Calculated properties

HfMnF6 in Fm-3m, neutral Mn-site vacancy, 32-atom cell
functional: r²SCAN
total magnetization of the cell: 13 Bohr magnetons
highest spin magnetic moment among all atomic sites: 3.860 Bohr magnetons

Al2B5N7 in Cm, neutral N vacancy (site 1 of 4), 70-atom cell, from the pure elements
functional: MACE-MPA-0 (machine-learned potential)
remark: doubtful: it includes the strain energy of another functional's geometry
defect formation enthalpy ΔHf: 4.34 eV

Al2CuCoRu2 in P4/mmm, (1 1 0) surface, 4.1 Å film
functional: GGA-PBEsol
average DOS within approximately ±0.2 eV of the Fermi level: 1.230 states/eV per atom
spin polarization around the Fermi energy: -33.30 %
highest spin magnetic moment among all atomic sites: 0.989 Bohr magnetons

GaScO3 in C2/c, (0 0 1) surface, 5.3 Å film
functional: HSE
surface energy σ: 1.33 J m-2

NiCu6Zn in P4/mmm, Ag substituting for Cu (site 1 of 2), 1 in 24
functional: HSE
energy of substitution: 0.43 eV

CuPd6Ba2P in R-3m
functional: r2SCAN+D3(BJ)
average DOS within approximately ±0.4 eV of the Fermi level: 0.368 states/eV per atom

LaLi4Sb3O8 in I4mm
functional: SevenNet-0 (machine-learned potential)
atomic volume: 13.8 Å3/atom

AlAgMg6 in I4/mmm
functional: r²SCAN
a: 4.480 Å
c lattice constant: 16.45 Å
density ρ: 2.822 g/cm³
⟨dNN⟩: 2.970 Å
closest atom–atom distance: 2.904 Å

BiSr2RbO5 in Immm, (1 0 0) surface, 6.3 Å film
functional: r2SCAN+D3(BJ)
CBM depth below vacuum: 2.93 eV

TlFe2S2 in I4/mmm, substitutional Co impurity at the Fe site, 1 in 10
functional: PET-OMat-S (machine-learned potential)
energy of substitution: 0.05 eV

Cr8N in P42/mnm, (100) surface, 8.2 Å film
functional: GGA-PBEsol
surface energy σ: 3.34 J m-2

GaCo6Fe5 in Immm, neutral Fe-site vacancy (site 1 of 3), 24-atom cell
functional: PBEsol+DMFT
long-time d-shell moment in the paramagnet (maximum over sites): 2.484 Bohr magnetons
maximum equal-time d-shell moment: 2.722 Bohr magnetons

CdPb4S5 in I4/m, (0 0 1) surface, 8.8 Å film
functional: GGA-PBEsol
CBM depth below vacuum: 3.51 eV

Al3CuY3Si2 in P-62m, (10-10) surface, 17.8 Å film
functional: r2SCAN+SOC
electron work function: 2.89 eV

Li2O in Pnma, substitutional Si impurity at the Li site (4-fold site), 1 in 32
functional: DFT-LDA
total magnetization of the cell: 1 Bohr magnetons
highest spin magnetic moment among all atomic sites: 0.172 Bohr magnetons

Zn3SSe2 in P3m1, neutral H interstitial, 36-atom cell, from the pure elements
functional: r²SCAN
defect formation enthalpy ΔHf: 2.43 eV

SnGe3 in I-42d, neutral Ge vacancy (next to 2 Ge and 2 Sn), 32-atom cell, Ge-rich
functional: HSE
remark: doubtful: it includes the strain energy of another functional's geometry
defect formation enthalpy ΔHf: 2.47 eV

Bi3As5Se12 in Pm
functional: r2SCANh
remark: doubtful: it includes the strain energy of another functional's geometry
excess enthalpy over a mechanical mixture of Pnma Bi2Se3 and Pnma As2Se3: 24.38 meV/atom

α-GeTe, substitutional Cr impurity at the Ge site, 3.7% Cr
functional: GGA-PBEsol
total magnetization of the cell: 4 Bohr magnetons
highest spin magnetic moment among all atomic sites: 3.604 Bohr magnetons

MoTaSi2C4 in P3m1
functional: r²SCAN
atomic volume: 11.8 Å3/atom

BiYK2S4 in P2/m
functional: DFT-LDA
calculated largest gap near EF: 2.051 eV
calculated energy of the lowest unoccupied state relative to the highest occupied state: 2.051 eV

Sr2LiSiO4F in P21/m, substitutional Zn impurity at the Li site, 1 in 4
functional: r2SCAN+D3(BJ)
energy of substitution: 4.42 eV

In2Mg4N in I41/amd, neutral N-site vacancy, 28-atom cell
functional: v2-sregTM
average DOS within approximately ±0.4 eV of the Fermi level: 0.257 states/eV per atom

Hg4BeSe3S2 in Imm2
functional: GGA-PBEsol
calculated band gap: 0.00 eV

Fe2GeO5 in Cmcm
functional: r²SCAN
ΔEf: -1.63 eV per atom

NpB12 in Fm-3m
functional: HSE12s
calculated band gap: 0.00 eV

Cu3Au4Ni in Pmmm, neutral antisite Cu on the Ni sublattice, 32-atom cell
functional: GGA-PBEsol
average DOS within approximately ±0.4 eV of the Fermi level: 0.425 states/eV per atom

Ge2STe in P21/m, (110) surface, 13.1 Å film
functional: r²SCAN
calculated direct band gap: 0.939 eV

Cu2AgAsS4 in C2
functional: r²SCAN
atomic volume: 19.5 Å3/atom

β-MoB2, substitutional Na impurity at the Mo site, 1 in 8
functional: GGA-PBEsol
energy of substitution: 3.82 eV

Mo3V3Sb2 in R32, (10-10) surface, 4.1 Å film
functional: PET-OMAD-S (machine-learned potential)
surface energy σ: 1.89 J m-2

WTi2Cr2C5 in R-3m, substitutional vanadium impurity at the W site, 1 in 4
functional: PET-OMat-S (machine-learned potential)
energy of substitution: -1.33 eV